First-principles data

formula  space group  case  method  remark  result
beta-trisilicon tetranitride  P6₃/m  Taᵢ center, charge +1, spin 1, about S6 symmetry  r2SCAN on HSE06 geometries  -  total spin-up minus spin-down population of the N atoms 0.38 electrons; total spin-up minus spin-down population of the Si atoms 0.14 electrons; total spin-up minus spin-down population of the Ta atoms 1.48 electrons
Cu  Fm-3m  cleavage through a sheet of Mg on Cu sites in the (111) plane, 4.52 Mg per nm² or 1 per 4 primitive cells of the plane, neutral cell, cut between atomic planes 2.06 Å apart  r2SCAN  not checked against measurements  change in the work of rigid separation from the pure host value, per magnesium atom -0.31 eV; critical cleavage stress σ_c for rigid separation 20.4 GPa; relative change in cohesive strength (peak traction) vs. the pure crystal -8.3 %
8-formula-unit SrTiO₃ perovskite supercell with 4 Sn substituted for Ti  -  one quasi-random cell, stress-free, space group Cc  r2SCAN+rVV10  not checked against measurements  proportion of the valence band edge derived from oxygen states 0.97; Ti character of the CBM 0.88; O character of the CBM 0.09
iridium monosilicide  Pnma  Ir_Si–V_Si defect complex  RPBE + transition-state theory with r2SCAN vibrations  the same calculation in r2SCAN missed its lab check on diffusion in compounds; the perfect crystal would probably distort at 0 K; a lower path may exist; the crystal distorts easily, so it may depend on the cell  lg D of the migrating defect in the [001] direction (c axis), D in cm² s⁻¹, 300 °C -15.4
TiSi  Pnma  interstitial H, under 1 bar of H2, if no compound forms  RPBE on rescaled r2SCAN geometries  not checked against measurements  log10 of the equilibrium concentration of dissolved H in atoms per host atom at 100 °C -8.7; log10 of the equilibrium concentration of dissolved H in atoms per host atom at 400 °C -6.5; log10 of the equilibrium concentration of dissolved H in atoms per host atom at 800 °C -5.4
bare Mo(110) slab  -  reaction RuCp2 → Ru(C5H5)* + C5H5* (RuCp2 = bis(cyclopentadienyl)ruthenium), 1.12 nm² cell  r2SCAN+rVV10  this method missed its lab check on barriers; a higher saddle may lie on the way; crowded by its periodic images; the adsorbed molecule has a nearly broken bond  barrier height measured from the adsorbed state 1.03 eV
gaseous tantalum pentafluoride (TaF5)  -  Ta atom (bonded to 5 F), isolated molecule  RPBE ΔSCF on r2SCAN+rVV10 geometries  its lab check passed, but lacked some of these elements; less sure for a transition metal in a compound  Ta 4f7/2 BE shift from Ta with 5 bonded Cl neighbors in TaCl₅ vapor 2.03 eV
aqueous cleavage of the Si-O bond of Si(OH)2-O in the ring Si(OH)2O(SiH2O)4 (a cluster model of SiO2) by acid hydrolysis with H3O⁺  -  3 further explicit waters, etchant at 1 mol/L, associative path  B3LYP-D4/C-PCM  this method missed its lab check; probably too high, as the hydronium must stay beside the bond  Gibbs energy change at 25 °C on going from the structure at the foot of the ωB97M-V barrier to the one at its top 93.0 kJ/mol
cubic Sc2O3  Ia-3  F on O's site, charge +1  r2SCAN  such values missed their lab check  initial-state O 1s BE shift vs. the perfect crystal (avg. of 5 atoms, 2.7 Å from defect center) 0.31 eV; defect-induced change in the 1s binding energy of one oxygen atom 3.1 Å from the center of the defect (initial-state model, relative to the perfect crystal) 0.26 eV; initial-state O 1s BE shift vs. the perfect crystal (avg. of 3 atoms, 3.2 Å from defect center) 0.26 eV; initial-state O 1s BE shift vs. the perfect crystal (avg. of 2 atoms, 3.4 Å from defect center) 0.24 eV; defect-induced change in the 1s binding energy of one oxygen atom 4.0 Å from the center of the defect (initial-state model, relative to the perfect crystal) 0.35 eV; initial-state O 1s BE shift vs. the perfect crystal (avg. of 2 atoms, 4.2 Å from defect center) 0.37 eV
NH₂-covered Al/Ir-terminated IrAl(110)  -  1.02 nm² cell  rev-vdW-DF2  not checked against measurements; the surface itself rearranges  average formation energy per adsorbate at a coverage of 11.7 nm⁻², relative to gas-phase NH₃ and H₂ -0.10 eV; average formation energy per adsorbate at a coverage of 13.7 nm⁻², relative to gas-phase NH₃ and H₂ 0.05 eV; average formation energy per adsorbate at a coverage of 15.6 nm⁻², relative to gas-phase NH₃ and H₂ 0.17 eV
one K atom on free-standing graphene with a divacancy  -  where it lands  r2SCAN+rVV10  -  K Bader charge 0.89 e; Hirshfeld spin population of K, N↑ − N↓ 0.00 Bohr magnetons; M_tot 0 Bohr magnetons; shortest K–C distance d_min 2.92 angstrom
Si-doped polar orthorhombic Hf₀.₅Zr₀.₅O₂ (Pca2₁) with Si on 6.25% of cation sites  -  (001) film at -2% biaxial strain, one quasi-random Hf15Zr15Si2O64 cell, uniform polarization reversal with oxygen crossing the cation planes, through Pbcm  r2SCAN+rVV10  -  average volume per cation in the transition-state structure 32.48 Å^3; calculated E_gap (at the transition state) 4.50 eV
indium monophosphide  -  Ru_In center  DD-RSH-CAM  -  shortest Ru–P bond length, q = +1 2.29 angstrom; Ru dopant offset from the lattice site at q = +1 0.06 angstrom; shortest Ru–P bond length, q = 0 2.30 angstrom; Ru dopant offset from the lattice site at q = 0 0.04 angstrom; shortest Ru–P bond length, q = -1 2.30 angstrom; Ru dopant offset from the lattice site at q = -1 0.01 angstrom
gallium zinc oxide (amorphous, 5 Ga per 1 Zn)  -  Ga atom (with a share of the trapped electrons; neighbours O at 1.83, 1.88 and 1.98 Å; nearest metal Ga at 2.44 Å; 1.7 Å from the defect) at an O vacancy holding one H (charge -1; as H on metal; the missing O was bonded to 3 Ga; nearest metals Ga at 1.5 Å, Ga at 1.7 Å, Ga at 1.9 Å, Ga at 3.3 Å and Ga at 3.5 Å)  LAK on r2SCAN geometries  such values missed their lab check; a learned potential made the glass; metals trap two of the electrons, and in HSE06 such forms are almost never as stable as charge +1  NQCC C_Q for Ga-71 27.9 MHz; asymmetry η_Q of the quadrupole coupling tensor 0.64
hydroxylated rutile SnO₂(110) with 4.7 terminal OH and 4.7 μ-OH per nm²  -  reaction OH* + CF3COOH → O2CCF3* + H2O (surface group's replacement), 1.29 nm² cell  transition-state theory on rev-vdW-DF2//r2SCAN+rVV10  not checked against measurements; sensitive to the slab's thickness  lg(r/s⁻¹) per free surface site, gas → TS, 1 Torr, 100 °C -2.9; lg(r/s⁻¹) per free surface site, gas → TS, 1 Torr, 200 °C -2.4; lg(r/s⁻¹) per free surface site, gas → TS, 1 Torr, 300 °C -2.1; lg(r/s⁻¹) per free surface site, gas → TS, 1 Torr, 400 °C -1.8; log10 k (s⁻¹) for barrier crossing from the adsorbed state, 100 °C -0.3; log10 k (s⁻¹) for barrier crossing from the adsorbed state, 200 °C 2.3
Ca2Pd3Ge  R-3m  (11-20) top surface, current along [1-10-1], single crystal with fully diffuse surfaces  r2SCAN + a Boltzmann size-effect model  not checked against measurements; its bulk resistivity comes from a calculation that missed its lab check  line resistivity at 295 K (5 nm CD, aspect ratio 1) 43.8 μΩ·cm; line resistivity at 295 K (10 nm CD, aspect ratio 1) 28.2 μΩ·cm; line resistivity at 295 K (20 nm CD, aspect ratio 1) 20.2 μΩ·cm